Crystal; Space group; Case; Theory; Remark; Result
ZrB2 (zirconium diboride); P6/mmm; silver-on-boron substitution, element-rich limits at μ_i = μ_i(pure element) or where a vacancy formation energy reaches zero, other compounds neglected; r²SCAN; "not checked against measurements; may not be converged with the cell's size"; "dissolution energy of Ag from bulk Ag (Zr-rich) 3.95 eV; dissolution energy of Ag from bulk Ag (B-rich) 5.55 eV"
OH⁻-induced splitting of the Si–N bond of the water-solvated silicon nitride cluster Si(NH2)3-NH2; -; 1 M etchant, 6 more waters treated explicitly, associative channel; ωB97M-V/SMD//B3LYP-D4; "this method missed its lab check; the change with temperature is unreliable; ωB97M-V's Si-N barriers are far below those from measured etch rates"; "activation free energy at 80 °C (largest rise from the reactants or any earlier minimum) 64.7 kJ mol⁻¹; per-bond log10 TST rate (rate in s⁻¹) for 1 M etchant at T = 80 °C 3.3"
reaction RhCp(CO)2* → Rh(CO)2* + (Cp)* on Rh(111) precovered with 7.6 CO per nm²; -; slab cell with a surface area of 1.57 nm²; RPBE//rev-vdW-DF2; "DFT didn't follow the whole path; the clean surface's value is doubtful; it binds differently on the clean surface"; difference in gas-referenced transition-state energy between the covered and clean surfaces (covered − clean) 3.16 eV
rhombohedral lanthanum aluminate; R-3c; interstitial carbon atom, in the lowest-energy configuration along its migration path; GGA-PBEsol; "rough, as the host's stress is far from linear; a rival form or path lies close; not checked against measurements"; "ΔV_rel (q = -2, E_F = E_V) 18.2 Å3; charge-state -2 relaxation volume, Fermi level pinned to the conduction band edge 20.6 Å3"
reaction Ru(C6H6)(chd)* → Ru(cyclo[CCHCHCHCHCH])(chd)* + H* on Al/Ru-terminated RuAl(110); -; chd: 1,3-cyclohexadiene; rev-vdW-DF2; "this method puts whole depositions too far uphill; an adsorbate's ring lies on the surface, and has nearly left its metal"; energy change of the surface reaction, each species adsorbed on its own -2.45 eV
rutile tin dioxide; P42/mnm; zinc-on-tin substitution next to a fluorine-on-oxygen substitution, charge state 0, total spin 1/2, point group approx. Cs; PBEsol on HSE06 geometries; -; "sum of F atomic spin populations 0.00 electrons; sum of O atomic spin populations 1.03 electrons; sum of Sn atomic spin populations -0.03 electrons; sum of Zn atomic spin populations 0.00 electrons"
P absorbed interstitially just under the (111) surface of Mo; -; P coverage of 1.9 atoms/nm², most favorable site 2.15 to 4.3 Å beneath the surface; r2SCAN+rVV10 on rescaled rev-vdW-DF2 geometries; "the same calculation in rev-vdW-DF2 missed its lab check on pure metals; run without spin, though it may be magnetic; metastable, as a structure with a displaced host atom lies over 1 eV lower"; "absorption energy of P relative to PH3(g) − 3/2 H2(g) (negative = exothermic) 3.26 eV; energy referenced to phosphorus adsorbed on the surface 5.98 eV"
amorphous indium-gallium oxide (2:1 In:Ga); -; "In atom (neighbours O at 2.05, 2.11, 2.18, 2.20, 2.26 and 2.58 Å; nearest metal Ga at 3.11 Å; 2.55 Å from the defect) at interstitial H (charge +1; as a hydroxyl; nearest metals In at 2.5 Å, In at 2.6 Å, Ga at 2.6 Å, In at 3.0 Å and In at 3.3 Å)"; HSE06 on r2SCAN geometries; "such values missed their lab check, which had only other elements; a learned potential made the glass"; "¹¹⁵In nuclear quadrupole coupling constant (C_Q) 132 MHz; EFG asymmetry parameter η 0.59"